1. zabuyelite (lithium carbonate), under biaxial strain of -2.25% in the (100) plane: PBE strain-induced change in total energy 3.693 meV per atom, mean in-plane stress (negative in compression) -2.264 GPa
2. In2AlAs3 (I-4m2), -1% uniaxial strain along [110]: r2SCAN strain-induced change in total energy 0.496 meV per atom, σ_uniaxial (tensile > 0) -0.582 GPa
3. AlGa2As3 (Imm2), -1.6% uniaxial deformation along [010]: PBEsol strain-induced change in total energy 1.996 meV per atom, σ_uniaxial (tensile > 0) -1.765 GPa
4. Ga4AlAs5 (I-4), -0.8% biaxial strain in the (001) plane: PET-OMat-S (machine-learned potential) strain-induced change in total energy 1.052 meV per atom, mean in-plane stress (negative in compression) -0.867 GPa
5. Ba3SrSn4O12 (Pmm2), +1.2% uniaxial strain along [100]: MACE-MPA-0 (machine-learned potential) strain-induced change in total energy 1.300 meV per atom, σ_uniaxial (tensile > 0) 2.395 GPa
6. CuNi4Co3 (P3m1), under biaxial strain of -1% in the (10-10) plane: EAM (force field) strain-induced change in total energy 1.960 meV per atom, mean in-plane stress (negative in compression) -2.861 GPa
7. AlInAsP (Pmm2), under biaxial strain of -2% in the (001) plane: PET-MAD-S 1.6 (machine-learned potential) strain-induced change in total energy 6.151 meV per atom, mean in-plane stress (negative in compression) -2.045 GPa
8. Hg2SeTe (P3m1), +2.4% uniaxial strain along [11-20], other dimensions held: PBEsol strain-induced change in total energy 3.362 meV per atom, σ_uniaxial (tensile > 0) 1.454 GPa